* symmetric Σ9 [1-10] tilt grain boundary with (114) boundary plane in fcc Rh: RPBE (remark: not checked against measurements) separation work 3.47 J m-2
* Σ21 (541)[-111] symmetric tilt grain boundary in bcc Fe: RPBE (remark: not checked against measurements) separation work 3.25 J m-2
* (221)[1-10] symmetric tilt grain boundary in MoSi₂ with the C11b structure: GGA-PBEsol (remark: not checked against measurements) separation work 3.44 J m-2
* face-centred cubic Cu(111) / S / face-centred cubic Cu(111) stack with S at 3 × 10¹⁴ cm⁻², listed from the bottom up, close-packed rows parallel, the two leads twinned: r²SCAN (remark: this method missed its lab check; an idealized interface) interface-stack work of separation, weakest plane 2.39 J m-2